Calculated properties

r2SCAN predicts that cubic V4FeW3 [Im-3m] (remark: doubtful: the cells may be in different spin or electronic states, so their differences needn't come from the stated change) has a mixing enthalpy with respect to Pm-3m VW and Pm-3m VFe of 55.67 meV/atom.
r2SCAN gives tetragonal V2FeW [P4/mmm] (remark: doubtful: the cells may be in different spin or electronic states, so their differences needn't come from the stated change) a mixing enthalpy with respect to Pm-3m VW and Pm-3m VFe of 105.5 meV/atom.
PBEsol+SOC predicts that V4Fe3W [Im-3m] (remark: doubtful: it includes the strain energy of another functional's geometry) has a mixing enthalpy with respect to Pm-3m VW and Pm-3m VFe of 29.97 meV/atom.